monoclinic AgZnPO₄ in P2₁/c, (021) face by r2SCAN → specific surface energy 0.6 J m-2
monoclinic SrAlTaO₅ in C2/c, (102̄) face by r2SCAN → specific surface energy 1.2 J m-2
monoclinic Pt₂Ge₅ in C2/c, (301̄) face by r2SCAN → specific surface energy 0.7 J m-2
monoclinic Cs₃PrO₃ in C2/m, (111̄) face by r2SCAN → specific surface energy 0.2 J m-2
triclinic Sr₇CaCr₈O₃₂ in P1, (1̄11) face, no spin by r2SCAN → specific surface energy 0.4 J m-2
monoclinic Ca₂NdNbO₆ in P2₁/c, (100) face by r2SCAN → specific surface energy 1.0 J m-2
monoclinic N₆S₅ in C2/c, (111) face by r2SCAN+rVV10 → specific surface energy 0.2 J m-2
tetragonal Er₂CuAl in P4/mmm, (212) face by r2SCAN+rVV10 → specific surface energy 1.5 J m-2
tetragonal RhIn₃ in P4₂/mnm, (111) face by RPBE → specific surface energy 0.6 J m-2
monoclinic Mg₂InSbN₄ in Pc, (230) face by r2SCAN+rVV10 (remark: may be polar) → specific surface energy 1.7 J m-2
orthorhombic ZnSiN2 in Pna21, (010) surface by r2SCAN+rVV10 → specific surface energy 2.5 J m-2
hexagonal ErCuGe in P6₃mc, (101̄3) face by PBEsol → specific surface energy 1.6 J m-2
monoclinic SbAs₃Te₆ in P2₁/m, (103̄) face by r2SCAN+rVV10 → specific surface energy 0.2 J m-2
Mg3ZnTe4 in I-42m, (110) surface by r2SCAN → specific surface energy 0.4 J m-2
AgMgGaSe3 in C2221, (201) surface by r2SCAN+rVV10 → specific surface energy 0.6 J m-2
tetragonal Ta₂W₃ in I4/mmm, (110) face by r2SCAN → specific surface energy 3.2 J m-2